First-principles data

Crystal & Case & Functional & Increase in potential energy at t = 1.81 fs [eV] & Increase in potential energy at t = 4.72 fs [eV] & Increase in potential energy at t = 9.66 fs [eV] & Increase in potential energy at t = 16.9 fs [eV] \\
\hline
hydroxylated MgO(111), with 13.1 bridging OH per nm² & recoil ejection of H from the surface, kick along the outward normal to the H atom, which has 1 H-O bond to the surface and is outermost, 0.91 nm² cell at 0 K, one trajectory after a recoil of 5.644 eV & r2SCAN molecular dynamics & 2.68 & 4.63 & 5.17 & 5.37 \\